| crystal | system | theory | maximum Cl–Ti–N valence angle [deg] |
|---|---|---|---|
| gaseous TiCl3(NH2) | name: amidotrichlorotitanium | ωB97X-D3(BJ) | 109 |